MoNaCsO₄ [Cc] was studied in r2SCANh, where its E_f equals -2.21 eV atom⁻¹.
Os₇Zr₆Si₅ [P-62m] was studied in PBE, where its E_f equals -0.74 eV atom⁻¹.
Fe₂NiLi₃F₁₂ [I4₁md] was studied in r2SCAN+U, where its E_f equals -2.65 eV atom⁻¹.
Within r²SCAN, In₃Au₂Pd [Cmcm] is found to have an E_f of -0.34 eV atom⁻¹.
Within r2SCAN+rVV10, K₂Si₃Cl₁₄ [Pm] is found to have an E_f of -1.62 eV atom⁻¹.
Within r²SCAN, Al₆Tc [Cmcm] is found to have an E_f of -0.28 eV atom⁻¹.
Within r²SCAN, AuGd₂As₂ [P6₃/mmc] is found to have an E_f of -1.27 eV atom⁻¹.
GaCoFe₆ [P4/mmm] was studied in r²SCAN, where its E_f equals -0.10 eV atom⁻¹.
Within PBE, AlNi₃Ti₂ [P-3m1] is found to have an E_f of -0.53 eV atom⁻¹.
Within PBE, Mo₂Rb₃Cl₉ [R3m] is found to have an E_f of -1.40 eV atom⁻¹.
BeCu₂SiTe₄ [I-42m] was studied in r²SCAN, where its E_f equals -0.18 eV atom⁻¹.
Within r2SCAN+rVV10, BiPbSe₂F [Pnma] is found to have an E_f of -1.07 eV atom⁻¹.
Na₃BO₃ [P2₁/c] was studied in r²SCAN, where its E_f equals -2.14 eV atom⁻¹.
Tl2GeTe3 [C2/m] was studied in HSEsol, where its E_f equals -0.18 eV atom⁻¹.
PdRh₃Mn₃Hf [R-3m] was studied in r²SCAN, where its E_f equals -0.64 eV atom⁻¹.
Within optB86b-vdW, In₄PdBr₄ [P-43m] is found to have an E_f of -0.48 eV atom⁻¹.
Mo₃CsTe₃ [P6₃/m] was studied in r2SCAN+rVV10, where its E_f equals -0.61 eV atom⁻¹.
When Bi2O3 (P21/c) is measured, the formation enthalpy is -137.1 kcal/mol, or -1.189 eV/atom (291 K). α-Bi₂O₃ (without spin polarization) was studied in r²SCAN, where its E_f equals -1.28 eV atom⁻¹.
Within r²SCAN, Cd₂Hg₄Pr [I4/mmm] is found to have an E_f of -0.23 eV atom⁻¹.
Within r²SCAN, Ru2CrSi [Fm-3m] is found to have an E_f of -0.52 eV atom⁻¹.
LiB₆S₃ [R-3] was studied in PBE, where its E_f equals -0.41 eV atom⁻¹.
Within r²SCAN, Mo₂Ti₃S₂ [I4/mmm] is found to have an E_f of -0.83 eV atom⁻¹.
Within r²SCAN, TcVB [Cmcm] is found to have an E_f of -0.59 eV atom⁻¹.
GaCaGeH [P3m1] was studied in PBE, where its E_f equals -0.43 eV atom⁻¹.
Within r2SCAN+U, MoCrF₆ [P2₁/c] is found to have an E_f of -2.91 eV atom⁻¹.
Within r2SCAN+rVV10, AcTe [Fm-3m] is found to have an E_f of -1.76 eV atom⁻¹.
Within r2SCAN+rVV10, SnAs2S [R3m] is found to have an E_f of -0.20 eV atom⁻¹.
Cr₅ZnS₈ [I-4m2] was studied in r²SCAN, where its E_f equals -1.03 eV atom⁻¹.
Pt₅FeSi [P4/mmm] was studied in r²SCAN, where its E_f equals -0.51 eV atom⁻¹.
Within r²SCAN, Be₂Zr [P6/mmm] is found to have an E_f of -0.19 eV atom⁻¹.
Within r²SCAN, CoMn₃Ba₂As₄ [Ibam] is found to have an E_f of -0.86 eV atom⁻¹.
Within r2SCAN+U, Sr4Fe3MoO12 [P4/mmm] is found to have an E_f of -2.45 eV atom⁻¹.